Calculated properties

Compound & Symmetry & Case & Theory & Remark & Result \\
\hline
SiBiSe3 & P-31m, No. 162 & - & rVV10 & - & lowest optical-branch frequency at the BZ center (negative for an imaginary mode) 23.36 cm^-1 \\
ε1-Cu3Ge & Pmmn & -1.5% biaxial strain in the (001) plane & PET-OMat-S (machine-learned potential) & - & lowest optical-branch frequency at the BZ center (negative for an imaginary mode) 92.20 cm^-1 \\
CuAg3 & Pm-3m, No. 221 & - & WC & - & lowest optical-branch frequency at the BZ center (negative for an imaginary mode) 122.9 cm^-1 \\
Co2HfSi2 & I4/mmm, No. 139 & applied [100]–[001] shear of +1.2% & PBEsol & - & lowest optical-branch frequency at the BZ center (negative for an imaginary mode) 140.2 cm^-1 \\
TeS & P1, No. 1 & -2% (001) biaxial strain & r2SCAN & doubtful: it relaxed to a cell whose proportions differ from the given one's by over 8% & lowest optical-branch frequency at the BZ center (negative for an imaginary mode) 49.32 cm^-1; relative permittivity εr (electronic contribution, averaged over directions) 10.36; mean long-wavelength refractive index 3.219 \\
AgLiHgSiSe4 & I-4, No. 82 & - & r2SCAN & - & lowest optical-branch frequency at the BZ center (negative for an imaginary mode) 26.43 cm^-1 \\
InGa2AlSb4 & Amm2, No. 38 & -2% (100) biaxial strain & PBEsol & - & lowest optical-branch frequency at the BZ center (negative for an imaginary mode) 29.33 cm^-1 \\
In4AlP4As & Imm2, No. 44 & +3% (010) biaxial strain & PBEsol & - & lowest optical-branch frequency at the BZ center (negative for an imaginary mode) 50.05 cm^-1 \\
AlInGa2S4Se2 & P1, No. 1 & +0.8% uniaxial strain parallel to [010] & PBEsol & - & lowest optical-branch frequency at the BZ center (negative for an imaginary mode) 37.67 cm^-1 \\
V2AlZn5 & C222, No. 21 & - & HSE06 & - & lowest optical-branch frequency at the BZ center (negative for an imaginary mode) 73.52 cm^-1 \\
CeFeGe3 & I4mm, No. 107 & - & r2SCAN & - & lowest optical-branch frequency at the BZ center (negative for an imaginary mode) 100.5 cm^-1 \\
BaSrSnGe & Amm2, No. 38 & - & HSE06 & - & lowest optical-branch frequency at the BZ center (negative for an imaginary mode) 65.56 cm^-1 \\
SiP & R-3m & at 3 GPa & r2SCAN+D3(BJ) & - & lowest optical-branch frequency at the BZ center (negative for an imaginary mode) 116.4 cm^-1 \\
Li2InAsS4 & I-42m & - & PET-MAD-S 1.6 (machine-learned potential) & - & lowest optical-branch frequency at the BZ center (negative for an imaginary mode) 57.11 cm^-1 \\
Sr2InTaO6 & Fm-3m, No. 225 & - & PET-OMat-S (machine-learned potential) & - & lowest optical-branch frequency at the BZ center (negative for an imaginary mode) -163.6 cm^-1 \\
ordered MgS0.8Te0.2 & I-4m2, No. 119 & +2% biaxial strain in (001), no Poisson relaxation & r2SCAN+D3(BJ)-ATM & - & lowest optical-branch frequency at the BZ center (negative for an imaginary mode) 57.43 cm^-1; relative permittivity εr (electronic contribution, averaged over directions) 4.076; mean long-wavelength refractive index 2.019; optical anisotropy Δn (ne − no) -0.005 \\
AlB2-type scandium diboride & P6/mmm, No. 191 & -1.5% uniaxial strain parallel to [0001] & r2SCAN & - & lowest optical-branch frequency at the BZ center (negative for an imaginary mode) 433.6 cm^-1 \\
Pt2CoNi & C2/m & - & SevenNet-l3i5 (machine-learned potential) & - & lowest optical-branch frequency at the BZ center (negative for an imaginary mode) 91.28 cm^-1 \\
LiBaIrH6 & F-43m, No. 216 & - & r2SCAN & - & lowest optical-branch frequency at the BZ center (negative for an imaginary mode) -57.29 cm^-1; relative permittivity εr (electronic contribution, averaged over directions) 3.615; mean long-wavelength refractive index 1.901; optical anisotropy Δn (ne − no) 0.000 \\
Te4Sb3AsSe2 & Cm, No. 8 & - & r2SCAN+D3(BJ) & - & lowest optical-branch frequency at the BZ center (negative for an imaginary mode) 39.05 cm^-1 \\
Zr4RuPd & P4/mmm, No. 123 & - & SevenNet-l3i5 (machine-learned potential) & doubtful: it relaxed to a cell whose proportions differ from the given one's by over 8% & lowest optical-branch frequency at the BZ center (negative for an imaginary mode) 57.07 cm^-1 \\
KMgBi & P4/nmm, No. 129 & under 4 GPa & LDA & - & lowest optical-branch frequency at the BZ center (negative for an imaginary mode) 57.72 cm^-1 \\
LaPt4Zn & Cmmm, No. 65 & - & MACE-MPA-0 (machine-learned potential) & - & lowest optical-branch frequency at the BZ center (negative for an imaginary mode) 50.16 cm^-1 \\
AlB2As3 & I-4m2, No. 119 & under 5 GPa & r2SCAN & - & lowest optical-branch frequency at the BZ center (negative for an imaginary mode) 106.8 cm^-1; in-plane (⊥ c) lattice thermal conductivity at 300 K 124.1 W/m-K \\
W2ZnO4 & Fd-3m & -2.25% biaxial strain in the (111) plane, other dimensions held & PET-MAD-S 1.6 (machine-learned potential) & - & lowest optical-branch frequency at the BZ center (negative for an imaginary mode) -517.4 cm^-1 \\
cadmium indium telluride & I4/m, No. 87 & - & PET-OMAD-S (machine-learned potential) & - & lowest optical-branch frequency at the BZ center (negative for an imaginary mode) 30.30 cm^-1 \\
MgRh2 & Fd-3m, No. 227 & - & PBEsol & - & lowest optical-branch frequency at the BZ center (negative for an imaginary mode) -37.98 cm^-1 \\
α-tin & - & -0.5% (110) biaxial strain & GFN1-xTB (tight binding) & - & lowest optical-branch frequency at the BZ center (negative for an imaginary mode) 214.6 cm^-1 \\
Al3PAsSb & C222_1, No. 20 & - & PBEsol & - & lowest optical-branch frequency at the BZ center (negative for an imaginary mode) 71.50 cm^-1 \\
potassium hexafluoroarsenate & R-3, No. 148 & - & PBEsol & - & lowest optical-branch frequency at the BZ center (negative for an imaginary mode) 50.64 cm^-1 \\
Mo4Se3 & R-3m & - & rVV10 & - & lowest optical-branch frequency at the BZ center (negative for an imaginary mode) -29.92 cm^-1 \\
Cd2Hg2ZnTe5 & Cm, No. 8 & - & PET-MAD-S 1.6 (machine-learned potential) & - & lowest optical-branch frequency at the BZ center (negative for an imaginary mode) 19.78 cm^-1 \\